Relaxed structures from a DFT study of the etch step (*C)2(*CH)CH + HF(g) + HF(g) → (*C)2(*CH)CF + HF(g) + H2(g) (HF replacing H, with a second HF as the proton's relay) on diamond(100)-(2×1), with one H on each dimer atom

They can include metastable forms, forms that only their symmetry keeps from distorting, and reference structures, such as a clean host or a free molecule. Many lattices were held, and may come from another functional. Learned potentials proposed many of the starting structures, and made any amorphous part.

A slab (128 C, 2 F and 34 H atoms), relaxed in r2SCAN+rVV10 with the first 64 atoms held:
164
Lattice="10.0616 0 0 0 10.0616 0 0 0 25" pbc="T T F"
H 0 0.053 6
H 2.515 0.054 6
H 5.031 0.055 6
H 7.546 0.054 6
H 0 2.539 6.028
H 2.516 2.54 6.028
H 5.031 2.541 6.029
H 7.546 2.54 6.028
H 0 5.085 6
H 2.516 5.085 6
H 5.031 5.085 6.001
H 7.546 5.085 6
H 0 7.57 6.028
H 2.517 7.57 6.029
H 5.031 7.57 6.028
H 7.544 7.57 6.029
C 0 0.473 7.012
C 2.515 0.473 7.011
C 5.031 0.474 7.012
C 7.546 0.473 7.011
C 0 2.096 7.029
C 2.515 2.097 7.029
C 5.031 2.097 7.03
C 7.546 2.097 7.029
C 0 5.504 7.012
C 2.515 5.504 7.012
C 5.031 5.504 7.012
C 7.546 5.504 7.012
C 0 7.127 7.03
C 2.516 7.127 7.03
C 5.031 7.127 7.029
C 7.546 7.127 7.03
C 1.258 0.11 7.818
C 3.773 0.11 7.818
C 6.288 0.11 7.818
C 8.804 0.11 7.818
C 1.258 2.446 7.843
C 3.773 2.446 7.844
C 6.289 2.446 7.844
C 8.804 2.446 7.843
C 1.258 5.141 7.818
C 3.773 5.141 7.819
C 6.288 5.141 7.819
C 8.804 5.141 7.818
C 1.258 7.477 7.843
C 3.774 7.477 7.843
C 6.288 7.477 7.843
C 8.804 7.477 7.843
C 1.258 3.808 8.638
C 3.773 3.808 8.638
C 6.289 3.808 8.638
C 8.804 3.808 8.638
C 1.258 8.839 8.638
C 3.773 8.839 8.638
C 6.288 8.839 8.638
C 8.804 8.839 8.638
C 1.258 1.258 8.823
C 3.773 1.258 8.823
C 6.288 1.258 8.823
C 8.804 1.258 8.823
C 1.258 6.289 8.823
C 3.773 6.289 8.824
C 6.288 6.289 8.824
C 8.804 6.289 8.823
C 0 3.809 9.563
C 2.515 3.809 9.563
C 5.031 3.809 9.564
C 7.546 3.809 9.564
C 0 8.839 9.563
C 2.516 8.84 9.563
C 5.031 8.84 9.563
C 7.546 8.84 9.563
C 0 1.261 9.675
C 2.515 1.261 9.675
C 5.031 1.261 9.675
C 7.546 1.261 9.675
C 0 6.292 9.675
C 2.515 6.292 9.675
C 5.031 6.292 9.676
C 7.546 6.292 9.675
C 0 2.556 10.456
C 2.515 2.556 10.456
C 5.031 2.556 10.457
C 7.546 2.556 10.457
C 0 7.587 10.457
C 2.516 7.587 10.456
C 5.031 7.587 10.457
C 7.546 7.587 10.457
C 0 0.009 10.569
C 2.516 0.009 10.568
C 5.031 0.009 10.569
C 7.546 0.009 10.569
C 0 5.04 10.569
C 2.516 5.04 10.569
C 5.031 5.04 10.569
C 7.546 5.04 10.569
C 1.258 2.558 11.308
C 3.773 2.558 11.308
C 6.289 2.558 11.308
C 8.804 2.558 11.308
C 1.258 7.59 11.308
C 3.773 7.59 11.308
C 6.288 7.59 11.308
C 8.804 7.59 11.308
C 1.258 0.01 11.494
C 3.773 0.01 11.494
C 6.289 0.01 11.494
C 8.804 0.009 11.494
C 1.258 5.04 11.494
C 3.773 5.04 11.494
C 6.289 5.04 11.495
C 8.804 5.04 11.494
C 1.258 1.371 12.289
C 3.774 1.372 12.289
C 6.289 1.372 12.289
C 8.804 1.371 12.289
C 1.258 3.708 12.312
C 3.774 3.707 12.312
C 6.289 3.708 12.313
C 8.804 3.707 12.312
C 1.258 6.402 12.289
C 3.773 6.403 12.289
C 6.289 6.403 12.289
C 8.804 6.402 12.289
C 1.258 8.739 12.313
C 3.774 8.739 12.312
C 6.289 8.739 12.312
C 8.803 8.739 12.312
C 0 1.722 13.102
C 2.516 1.722 13.102
C 5.031 1.721 13.104
C 7.546 1.722 13.104
C 0 3.345 13.118
C 2.516 3.345 13.118
C 5.031 3.344 13.119
C 7.546 3.344 13.119
C 0 6.754 13.102
C 2.515 6.754 13.102
C 5.031 6.755 13.102
C 7.546 6.755 13.103
C 0 8.377 13.119
C 2.516 8.377 13.118
C 5.031 8.378 13.12
C 7.546 8.378 13.12
H -0.001 1.28 14.106
H 2.517 1.28 14.107
H 5.035 1.279 14.106
H 7.543 1.279 14.106
H 0 3.767 14.131
H 2.517 3.766 14.131
H 5.03 3.767 14.131
H 7.547 3.767 14.131
H 0 6.311 14.107
H 2.516 6.312 14.106
H 5.03 6.31 14.105
H 7.545 6.312 14.107
H 2.517 8.799 14.131
H 5.036 8.802 14.131
H 7.542 8.8 14.131
H 10.06 8.799 14.132
F 6.293 0.065 16.061
H 6.104 9.794 16.91
F 6.022 9.45 18.632
H 6.61 10.021 19.061

A slab (128 C, 2 F and 34 H atoms), relaxed in r2SCAN+rVV10 with the first 64 atoms held:
164
Lattice="10.0616 0 0 0 10.0616 0 0 0 25" pbc="T T F"
H 0 0.053 6.001
H 2.515 0.054 6
H 5.031 0.055 6
H 7.546 0.054 6
H 0 2.539 6.028
H 2.516 2.54 6.028
H 5.031 2.541 6.029
H 7.546 2.54 6.028
H 0 5.085 6
H 2.516 5.085 6
H 5.031 5.085 6.001
H 7.546 5.085 6
H 0 7.57 6.028
H 2.517 7.57 6.029
H 5.031 7.57 6.028
H 7.544 7.57 6.029
C 0 0.473 7.012
C 2.515 0.473 7.011
C 5.031 0.474 7.012
C 7.546 0.473 7.011
C 0 2.096 7.029
C 2.515 2.097 7.029
C 5.031 2.097 7.03
C 7.546 2.097 7.029
C 0 5.504 7.012
C 2.515 5.504 7.012
C 5.031 5.504 7.012
C 7.546 5.504 7.012
C 0 7.127 7.03
C 2.516 7.127 7.03
C 5.031 7.127 7.029
C 7.546 7.127 7.03
C 1.258 0.11 7.818
C 3.773 0.11 7.818
C 6.288 0.11 7.818
C 8.804 0.11 7.818
C 1.258 2.446 7.843
C 3.773 2.446 7.844
C 6.289 2.446 7.844
C 8.804 2.446 7.843
C 1.258 5.141 7.818
C 3.773 5.141 7.819
C 6.288 5.141 7.819
C 8.804 5.141 7.818
C 1.258 7.477 7.843
C 3.774 7.477 7.843
C 6.288 7.477 7.843
C 8.804 7.477 7.843
C 1.258 3.808 8.638
C 3.773 3.808 8.638
C 6.289 3.808 8.638
C 8.804 3.808 8.638
C 1.258 8.839 8.638
C 3.773 8.839 8.638
C 6.288 8.839 8.638
C 8.804 8.839 8.638
C 1.258 1.258 8.823
C 3.773 1.258 8.823
C 6.288 1.258 8.823
C 8.804 1.258 8.823
C 1.258 6.289 8.823
C 3.773 6.289 8.824
C 6.288 6.289 8.824
C 8.804 6.289 8.823
C 0 3.809 9.563
C 2.515 3.809 9.563
C 5.031 3.809 9.564
C 7.546 3.809 9.563
C 0 8.84 9.563
C 2.516 8.84 9.563
C 5.031 8.84 9.563
C 7.546 8.84 9.563
C 0 1.261 9.675
C 2.515 1.261 9.675
C 5.031 1.261 9.675
C 7.546 1.262 9.675
C 0 6.292 9.675
C 2.516 6.292 9.675
C 5.031 6.291 9.675
C 7.546 6.291 9.675
C 0 2.556 10.457
C 2.515 2.556 10.457
C 5.031 2.556 10.457
C 7.546 2.556 10.457
C 0 7.587 10.457
C 2.516 7.587 10.456
C 5.03 7.587 10.456
C 7.546 7.587 10.456
C 0 0.009 10.569
C 2.516 0.009 10.569
C 5.031 0.009 10.569
C 7.546 0.009 10.569
C 0 5.039 10.568
C 2.515 5.039 10.569
C 5.031 5.039 10.569
C 7.546 5.039 10.568
C 1.258 2.559 11.308
C 3.773 2.559 11.308
C 6.289 2.559 11.309
C 8.804 2.559 11.308
C 1.258 7.589 11.308
C 3.773 7.59 11.308
C 6.289 7.589 11.307
C 8.804 7.589 11.308
C 1.258 0.01 11.495
C 3.773 0.01 11.495
C 6.289 0.011 11.494
C 8.804 0.012 11.494
C 1.258 5.04 11.494
C 3.773 5.04 11.494
C 6.289 5.039 11.494
C 8.804 5.039 11.493
C 1.258 1.372 12.29
C 3.773 1.372 12.29
C 6.289 1.373 12.291
C 8.804 1.373 12.291
C 1.257 3.707 12.313
C 3.773 3.708 12.313
C 6.289 3.708 12.314
C 8.805 3.707 12.313
C 1.259 6.402 12.288
C 3.773 6.402 12.288
C 6.286 6.402 12.286
C 8.806 6.401 12.287
C 1.259 8.738 12.312
C 3.773 8.739 12.312
C 6.286 8.739 12.311
C 8.806 8.739 12.312
C 0 1.725 13.104
C 2.515 1.724 13.104
C 5.031 1.724 13.104
C 7.547 1.726 13.104
C 0 3.348 13.122
C 2.515 3.346 13.12
C 5.031 3.346 13.12
C 7.547 3.348 13.121
C 7.546 6.745 13.099
C 0.001 6.75 13.103
C 2.516 6.753 13.103
C 5.031 6.753 13.102
C 0.001 8.376 13.119
C 2.516 8.376 13.119
C 5.03 8.376 13.119
C 7.547 8.379 13.114
H -0.001 1.289 14.111
H 2.515 1.284 14.108
H 5.03 1.284 14.108
H 7.548 1.294 14.113
H 2.513 3.765 14.133
H 5.03 3.765 14.133
H 7.553 3.765 14.134
H 10.057 3.768 14.132
H 0.006 6.298 14.102
H 2.517 6.311 14.106
H 5.032 6.31 14.106
H 7.534 6.265 14.087
H 0.01 8.803 14.131
H 2.515 8.796 14.132
H 5.029 8.798 14.132
H 7.526 8.851 14.112
H 8.243 7.724 15.252
F 8.827 4.886 16.08
F 8.52 7.508 16.12
H 8.736 5.807 16.211

A slab (128 C, 2 F and 34 H atoms), relaxed in r2SCAN+rVV10 with the first 64 atoms held:
164
Lattice="10.0616 0 0 0 10.0616 0 0 0 25" pbc="T T F"
H 0 0.053 6.001
H 2.515 0.054 6
H 5.031 0.055 6
H 7.546 0.054 6
H 0 2.539 6.028
H 2.516 2.54 6.028
H 5.031 2.541 6.029
H 7.546 2.54 6.028
H 0 5.085 6
H 2.516 5.085 6
H 5.031 5.085 6.001
H 7.546 5.085 6
H 0 7.57 6.028
H 2.517 7.57 6.029
H 5.031 7.57 6.028
H 7.544 7.57 6.029
C 0 0.473 7.012
C 2.515 0.473 7.011
C 5.031 0.474 7.012
C 7.546 0.473 7.011
C 0 2.096 7.029
C 2.515 2.097 7.029
C 5.031 2.097 7.03
C 7.546 2.097 7.029
C 0 5.504 7.012
C 2.515 5.504 7.012
C 5.031 5.504 7.012
C 7.546 5.504 7.012
C 0 7.127 7.03
C 2.516 7.127 7.03
C 5.031 7.127 7.029
C 7.546 7.127 7.03
C 1.258 0.11 7.818
C 3.773 0.11 7.818
C 6.288 0.11 7.818
C 8.804 0.11 7.818
C 1.258 2.446 7.843
C 3.773 2.446 7.844
C 6.289 2.446 7.844
C 8.804 2.446 7.843
C 1.258 5.141 7.818
C 3.773 5.141 7.819
C 6.288 5.141 7.819
C 8.804 5.141 7.818
C 1.258 7.477 7.843
C 3.774 7.477 7.843
C 6.288 7.477 7.843
C 8.804 7.477 7.843
C 1.258 3.808 8.638
C 3.773 3.808 8.638
C 6.289 3.808 8.638
C 8.804 3.808 8.638
C 1.258 8.839 8.638
C 3.773 8.839 8.638
C 6.288 8.839 8.638
C 8.804 8.839 8.638
C 1.258 1.258 8.823
C 3.773 1.258 8.823
C 6.288 1.258 8.823
C 8.804 1.258 8.823
C 1.258 6.289 8.823
C 3.773 6.289 8.824
C 6.288 6.289 8.824
C 8.804 6.289 8.823
C 0 3.809 9.563
C 2.515 3.809 9.563
C 5.031 3.809 9.564
C 7.547 3.809 9.563
C 0 8.84 9.563
C 2.515 8.84 9.563
C 5.031 8.84 9.563
C 7.546 8.84 9.563
C 0 1.261 9.675
C 2.515 1.261 9.675
C 5.031 1.261 9.675
C 7.546 1.261 9.675
C 0 6.292 9.675
C 2.515 6.292 9.675
C 5.031 6.292 9.676
C 7.546 6.292 9.675
C 0 2.556 10.457
C 2.516 2.556 10.456
C 5.031 2.556 10.456
C 7.546 2.556 10.457
C 0 7.587 10.457
C 2.516 7.587 10.456
C 5.03 7.587 10.457
C 7.546 7.587 10.457
C 0 0.009 10.569
C 2.516 0.009 10.568
C 5.031 0.009 10.569
C 7.546 0.009 10.569
C 0 5.039 10.569
C 2.516 5.04 10.569
C 5.031 5.04 10.569
C 7.546 5.039 10.569
C 1.258 2.559 11.308
C 3.773 2.559 11.308
C 6.288 2.559 11.308
C 8.804 2.559 11.309
C 1.258 7.589 11.308
C 3.773 7.59 11.308
C 6.288 7.589 11.308
C 8.804 7.589 11.309
C 1.258 0.01 11.494
C 3.773 0.01 11.495
C 6.288 0.01 11.494
C 8.804 0.01 11.494
C 1.258 5.04 11.494
C 3.773 5.04 11.495
C 6.288 5.04 11.494
C 8.804 5.04 11.494
C 1.26 1.371 12.289
C 3.774 1.372 12.289
C 6.287 1.372 12.288
C 8.803 1.371 12.291
C 1.259 3.708 12.313
C 3.774 3.707 12.313
C 6.288 3.708 12.313
C 8.804 3.708 12.313
C 1.259 6.402 12.289
C 3.773 6.403 12.289
C 6.287 6.402 12.289
C 8.803 6.401 12.289
C 1.26 8.739 12.312
C 3.774 8.739 12.313
C 6.286 8.738 12.311
C 8.803 8.739 12.315
C 0.002 1.725 13.1
C 2.517 1.723 13.103
C 5.031 1.721 13.105
C 7.545 1.724 13.102
C 0.001 3.348 13.119
C 2.516 3.345 13.12
C 5.031 3.344 13.12
C 7.546 3.346 13.119
C 0 6.75 13.102
C 2.516 6.754 13.104
C 5.031 6.755 13.104
C 7.545 6.751 13.102
C 0.002 8.372 13.114
C 2.517 8.377 13.12
C 5.03 8.378 13.122
C 7.543 8.373 13.117
H 0.018 1.299 14.113
H 2.522 1.282 14.108
H 5.036 1.279 14.107
H 7.528 1.293 14.11
H 0.001 3.765 14.132
H 2.517 3.765 14.133
H 5.031 3.763 14.133
H 7.546 3.763 14.133
H 0.001 6.312 14.107
H 2.517 6.313 14.108
H 5.03 6.313 14.107
H 7.543 6.312 14.107
H 0.03 8.776 14.139
H 2.519 8.797 14.132
H 5.035 8.8 14.132
H 7.519 8.783 14.135
H 8.972 9.918 15.172
F 6.062 0.067 16.121
F 8.727 10.053 16.062
H 6.992 0.046 16.204

A slab (128 C, 2 F and 34 H atoms), relaxed in r2SCAN+rVV10 with the first 64 atoms held:
164
Lattice="10.0616 0 0 0 10.0616 0 0 0 25" pbc="T T F"
H 0 0.053 6.001
H 2.515 0.054 6
H 5.031 0.055 6
H 7.546 0.054 6
H 0 2.539 6.028
H 2.516 2.54 6.028
H 5.031 2.541 6.029
H 7.546 2.54 6.028
H 0 5.085 6
H 2.516 5.085 6
H 5.031 5.085 6.001
H 7.546 5.085 6
H 0 7.57 6.028
H 2.517 7.57 6.029
H 5.031 7.57 6.028
H 7.544 7.57 6.029
C 0 0.473 7.012
C 2.515 0.473 7.011
C 5.031 0.474 7.012
C 7.546 0.473 7.011
C 0 2.096 7.029
C 2.515 2.097 7.029
C 5.031 2.097 7.03
C 7.546 2.097 7.029
C 0 5.504 7.012
C 2.515 5.504 7.012
C 5.031 5.504 7.012
C 7.546 5.504 7.012
C 0 7.127 7.03
C 2.516 7.127 7.03
C 5.031 7.127 7.029
C 7.546 7.127 7.03
C 1.258 0.11 7.818
C 3.773 0.11 7.818
C 6.288 0.11 7.818
C 8.804 0.11 7.818
C 1.258 2.446 7.843
C 3.773 2.446 7.844
C 6.289 2.446 7.844
C 8.804 2.446 7.843
C 1.258 5.141 7.818
C 3.773 5.141 7.819
C 6.288 5.141 7.819
C 8.804 5.141 7.818
C 1.258 7.477 7.843
C 3.774 7.477 7.843
C 6.288 7.477 7.843
C 8.804 7.477 7.843
C 1.258 3.808 8.638
C 3.773 3.808 8.638
C 6.289 3.808 8.638
C 8.804 3.808 8.638
C 1.258 8.839 8.638
C 3.773 8.839 8.638
C 6.288 8.839 8.638
C 8.804 8.839 8.638
C 1.258 1.258 8.823
C 3.773 1.258 8.823
C 6.288 1.258 8.823
C 8.804 1.258 8.823
C 1.258 6.289 8.823
C 3.773 6.289 8.824
C 6.288 6.289 8.824
C 8.804 6.289 8.823
C 0 3.809 9.563
C 2.515 3.809 9.564
C 5.031 3.809 9.564
C 7.546 3.809 9.563
C 0 8.84 9.563
C 2.516 8.84 9.563
C 5.031 8.84 9.563
C 7.546 8.84 9.563
C 0 1.261 9.675
C 2.515 1.261 9.675
C 5.031 1.261 9.675
C 7.546 1.262 9.675
C 0 6.292 9.675
C 2.515 6.292 9.675
C 5.031 6.291 9.675
C 7.546 6.291 9.675
C 0 2.556 10.457
C 2.516 2.556 10.457
C 5.031 2.556 10.457
C 7.546 2.556 10.457
C 0.001 7.587 10.456
C 2.516 7.587 10.457
C 5.03 7.587 10.456
C 7.546 7.587 10.455
C 0 0.009 10.569
C 2.516 0.009 10.569
C 5.03 0.009 10.569
C 7.546 0.009 10.568
C 0 5.039 10.568
C 2.516 5.04 10.569
C 5.03 5.039 10.569
C 7.546 5.039 10.568
C 1.258 2.559 11.309
C 3.773 2.559 11.309
C 6.288 2.559 11.308
C 8.804 2.559 11.308
C 1.258 7.59 11.309
C 3.773 7.589 11.309
C 6.288 7.589 11.306
C 8.804 7.589 11.306
C 1.258 0.01 11.495
C 3.773 0.01 11.495
C 6.289 0.011 11.494
C 8.804 0.011 11.493
C 1.258 5.04 11.495
C 3.773 5.04 11.495
C 6.289 5.039 11.494
C 8.804 5.039 11.493
C 1.258 1.372 12.29
C 3.773 1.372 12.29
C 6.288 1.373 12.29
C 8.804 1.373 12.29
C 1.258 3.708 12.314
C 3.774 3.707 12.314
C 6.289 3.707 12.314
C 8.803 3.707 12.313
C 1.258 6.402 12.289
C 3.773 6.402 12.29
C 6.286 6.402 12.285
C 8.806 6.402 12.285
C 1.258 8.739 12.313
C 3.773 8.739 12.313
C 6.285 8.739 12.31
C 8.807 8.739 12.31
C 0 1.724 13.103
C 2.516 1.723 13.104
C 5.031 1.724 13.104
C 7.546 1.724 13.103
C 0 3.346 13.12
C 2.516 3.346 13.12
C 5.031 3.347 13.122
C 7.546 3.346 13.122
C 7.547 6.745 13.096
C -0.001 6.752 13.103
C 2.515 6.753 13.104
C 5.031 6.752 13.105
C 0 8.376 13.119
C 2.516 8.376 13.12
C 5.031 8.375 13.12
C 7.547 8.379 13.111
H 0 1.284 14.108
H 2.516 1.283 14.108
H 5.031 1.284 14.108
H 7.546 1.286 14.109
H 2.517 3.765 14.133
H 5.037 3.767 14.134
H 7.541 3.763 14.134
H 10.058 3.767 14.133
H 2.516 6.312 14.108
H 5.037 6.306 14.106
H 7.54 6.254 14.077
H 10.06 6.307 14.106
H 0.002 8.799 14.132
H 2.515 8.797 14.133
H 5.031 8.799 14.132
H 7.538 8.866 14.102
H 7.784 7.724 15.304
F 6.586 5.157 16.119
F 7.802 7.496 16.214
H 7 5.976 16.301

A slab (128 C, 2 F and 34 H atoms), relaxed in r2SCAN+rVV10 with the first 64 atoms held:
164
Lattice="10.0616 0 0 0 10.0616 0 0 0 25" pbc="T T F"
H 0 0.053 6.001
H 2.515 0.054 6
H 5.031 0.055 6
H 7.546 0.054 6
H 0 2.539 6.028
H 2.516 2.54 6.028
H 5.031 2.541 6.029
H 7.546 2.54 6.028
H 0 5.085 6
H 2.516 5.085 6
H 5.031 5.085 6.001
H 7.546 5.085 6
H 0 7.57 6.028
H 2.517 7.57 6.029
H 5.031 7.57 6.028
H 7.544 7.57 6.029
C 0 0.473 7.012
C 2.515 0.473 7.011
C 5.031 0.474 7.012
C 7.546 0.473 7.011
C 0 2.096 7.029
C 2.515 2.097 7.029
C 5.031 2.097 7.03
C 7.546 2.097 7.029
C 0 5.504 7.012
C 2.515 5.504 7.012
C 5.031 5.504 7.012
C 7.546 5.504 7.012
C 0 7.127 7.03
C 2.516 7.127 7.03
C 5.031 7.127 7.029
C 7.546 7.127 7.03
C 1.258 0.11 7.818
C 3.773 0.11 7.818
C 6.288 0.11 7.818
C 8.804 0.11 7.818
C 1.258 2.446 7.843
C 3.773 2.446 7.844
C 6.289 2.446 7.844
C 8.804 2.446 7.843
C 1.258 5.141 7.818
C 3.773 5.141 7.819
C 6.288 5.141 7.819
C 8.804 5.141 7.818
C 1.258 7.477 7.843
C 3.774 7.477 7.843
C 6.288 7.477 7.843
C 8.804 7.477 7.843
C 1.258 3.808 8.638
C 3.773 3.808 8.638
C 6.289 3.808 8.638
C 8.804 3.808 8.638
C 1.258 8.839 8.638
C 3.773 8.839 8.638
C 6.288 8.839 8.638
C 8.804 8.839 8.638
C 1.258 1.258 8.823
C 3.773 1.258 8.823
C 6.288 1.258 8.823
C 8.804 1.258 8.823
C 1.258 6.289 8.823
C 3.773 6.289 8.824
C 6.288 6.289 8.824
C 8.804 6.289 8.823
C 0 3.808 9.563
C 2.515 3.808 9.564
C 5.031 3.808 9.564
C 7.546 3.808 9.563
C 0 8.84 9.563
C 2.516 8.839 9.564
C 5.031 8.84 9.563
C 7.546 8.84 9.563
C 0 1.261 9.675
C 2.515 1.261 9.675
C 5.031 1.261 9.675
C 7.546 1.261 9.675
C 0 6.291 9.675
C 2.515 6.291 9.675
C 5.031 6.291 9.675
C 7.546 6.291 9.675
C 0 2.556 10.457
C 2.516 2.556 10.457
C 5.031 2.556 10.457
C 7.546 2.556 10.457
C 0.001 7.587 10.456
C 2.516 7.587 10.457
C 5.03 7.587 10.456
C 7.546 7.587 10.455
C 0 0.009 10.569
C 2.516 0.008 10.569
C 5.03 0.009 10.569
C 7.546 0.009 10.568
C 0 5.038 10.569
C 2.516 5.039 10.569
C 5.03 5.038 10.569
C 7.546 5.038 10.568
C 1.258 2.558 11.309
C 3.773 2.558 11.309
C 6.288 2.559 11.309
C 8.804 2.559 11.309
C 1.258 7.588 11.308
C 3.773 7.588 11.309
C 6.288 7.588 11.306
C 8.804 7.589 11.306
C 1.258 0.01 11.495
C 3.773 0.01 11.496
C 6.288 0.01 11.494
C 8.804 0.011 11.493
C 1.258 5.038 11.494
C 3.773 5.039 11.495
C 6.288 5.038 11.493
C 8.804 5.038 11.493
C 1.258 1.371 12.29
C 3.773 1.372 12.291
C 6.288 1.372 12.29
C 8.804 1.372 12.29
C 1.258 3.706 12.314
C 3.774 3.707 12.314
C 6.288 3.707 12.314
C 8.804 3.707 12.314
C 1.258 6.401 12.288
C 3.773 6.401 12.289
C 6.286 6.401 12.285
C 8.804 6.4 12.285
C 1.259 8.737 12.313
C 3.773 8.737 12.313
C 6.285 8.737 12.309
C 8.806 8.738 12.31
C 0 1.722 13.104
C 2.516 1.723 13.104
C 5.031 1.723 13.105
C 7.546 1.723 13.104
C 0 3.345 13.12
C 2.516 3.345 13.121
C 5.031 3.346 13.123
C 7.546 3.346 13.122
C 0 6.75 13.102
C 7.545 6.744 13.097
C 2.515 6.751 13.103
C 5.031 6.75 13.104
C 0 8.374 13.118
C 2.516 8.373 13.121
C 5.03 8.372 13.12
C 7.546 8.377 13.111
H 0 1.282 14.109
H 2.516 1.284 14.109
H 5.031 1.283 14.109
H 7.546 1.285 14.109
H 0.002 3.762 14.133
H 2.517 3.763 14.134
H 5.036 3.767 14.134
H 7.541 3.765 14.135
H 0.002 6.304 14.104
H 2.514 6.307 14.105
H 5.037 6.308 14.107
H 7.529 6.266 14.084
H 0.007 8.799 14.131
H 2.516 8.792 14.134
H 5.032 8.793 14.133
H 7.525 8.85 14.108
H 8.226 7.732 15.261
F 8.324 7.497 16.161
F 6.513 5.568 16.263
H 7.155 6.235 16.389

A slab (128 C, 2 F and 34 H atoms), relaxed in r2SCAN+rVV10 with the first 64 atoms held:
164
Lattice="10.0616 0 0 0 10.0616 0 0 0 25" pbc="T T F"
H 0 0.053 6.001
H 2.515 0.054 6
H 5.031 0.055 6
H 7.546 0.054 6
H 0 2.539 6.028
H 2.516 2.54 6.028
H 5.031 2.541 6.029
H 7.546 2.54 6.028
H 0 5.085 6
H 2.516 5.085 6
H 5.031 5.085 6.001
H 7.546 5.085 6
H 0 7.57 6.028
H 2.517 7.57 6.029
H 5.031 7.57 6.028
H 7.544 7.57 6.029
C 0 0.473 7.012
C 2.515 0.473 7.011
C 5.031 0.474 7.012
C 7.546 0.473 7.011
C 0 2.096 7.029
C 2.515 2.097 7.029
C 5.031 2.097 7.03
C 7.546 2.097 7.029
C 0 5.504 7.012
C 2.515 5.504 7.012
C 5.031 5.504 7.012
C 7.546 5.504 7.012
C 0 7.127 7.03
C 2.516 7.127 7.03
C 5.031 7.127 7.029
C 7.546 7.127 7.03
C 1.258 0.11 7.818
C 3.773 0.11 7.818
C 6.288 0.11 7.818
C 8.804 0.11 7.818
C 1.258 2.446 7.843
C 3.773 2.446 7.844
C 6.289 2.446 7.844
C 8.804 2.446 7.843
C 1.258 5.141 7.818
C 3.773 5.141 7.819
C 6.288 5.141 7.819
C 8.804 5.141 7.818
C 1.258 7.477 7.843
C 3.774 7.477 7.843
C 6.288 7.477 7.843
C 8.804 7.477 7.843
C 1.258 3.808 8.638
C 3.773 3.808 8.638
C 6.289 3.808 8.638
C 8.804 3.808 8.638
C 1.258 8.839 8.638
C 3.773 8.839 8.638
C 6.288 8.839 8.638
C 8.804 8.839 8.638
C 1.258 1.258 8.823
C 3.773 1.258 8.823
C 6.288 1.258 8.823
C 8.804 1.258 8.823
C 1.258 6.289 8.823
C 3.773 6.289 8.824
C 6.288 6.289 8.824
C 8.804 6.289 8.823
C 0 3.808 9.563
C 2.515 3.808 9.564
C 5.031 3.808 9.563
C 7.546 3.808 9.563
C 0 8.84 9.563
C 2.516 8.839 9.564
C 5.031 8.84 9.563
C 7.546 8.84 9.562
C 0 1.261 9.675
C 2.515 1.261 9.675
C 5.031 1.261 9.675
C 7.546 1.262 9.675
C -0.001 6.291 9.675
C 2.515 6.291 9.675
C 5.031 6.291 9.676
C 7.546 6.29 9.674
C 0 2.556 10.457
C 2.515 2.555 10.457
C 5.03 2.556 10.457
C 7.546 2.556 10.457
C 0.001 7.588 10.457
C 2.515 7.586 10.456
C 5.03 7.588 10.456
C 7.546 7.586 10.454
C 0 0.009 10.57
C 2.515 0.008 10.57
C 5.031 0.009 10.569
C 7.546 0.009 10.569
C 0.001 5.038 10.569
C 2.515 5.038 10.569
C 5.03 5.037 10.569
C 7.546 5.037 10.568
C 1.258 2.558 11.309
C 3.773 2.558 11.309
C 6.288 2.558 11.308
C 8.804 2.559 11.308
C 1.258 7.588 11.308
C 3.773 7.588 11.308
C 6.289 7.585 11.305
C 8.803 7.585 11.306
C 1.257 0.009 11.496
C 3.774 0.009 11.496
C 6.289 0.013 11.494
C 8.803 0.013 11.495
C 1.258 5.038 11.495
C 3.773 5.038 11.495
C 6.288 5.036 11.492
C 8.805 5.036 11.493
C 1.258 1.371 12.291
C 3.773 1.371 12.291
C 6.289 1.373 12.291
C 8.804 1.374 12.291
C 1.258 3.706 12.314
C 3.773 3.706 12.314
C 6.288 3.706 12.313
C 8.805 3.706 12.313
C 1.258 6.4 12.288
C 3.773 6.399 12.288
C 6.286 6.395 12.285
C 8.806 6.395 12.287
C 1.257 8.735 12.313
C 3.774 8.736 12.313
C 6.285 8.74 12.312
C 8.808 8.741 12.313
C 0 1.723 13.105
C 2.515 1.722 13.105
C 5.031 1.722 13.104
C 7.546 1.726 13.106
C 0 3.345 13.121
C 2.515 3.344 13.121
C 5.03 3.344 13.121
C 7.546 3.347 13.12
C 0.001 6.747 13.105
C 5.031 6.747 13.103
C 7.545 6.743 13.094
C 2.516 6.75 13.103
C 0.001 8.368 13.125
C 2.516 8.372 13.121
C 5.03 8.368 13.124
C 7.545 8.35 13.078
H 2.516 1.283 14.109
H 5.033 1.281 14.108
H 7.546 1.283 14.106
H 10.06 1.281 14.107
H 0 3.769 14.132
H 2.515 3.762 14.134
H 5.029 3.763 14.133
H 7.547 3.769 14.132
H 2.516 6.307 14.105
H 5.034 6.305 14.106
H 7.545 6.337 14.111
H 10.058 6.311 14.109
H 0.008 8.785 14.135
H 2.515 8.793 14.133
H 5.027 8.787 14.133
F 7.538 8.889 14.405
H 8.23 7.922 15.577
F 8.636 7.297 16.147
H 9.346 0.371 16.381
H 9.582 9.752 16.57
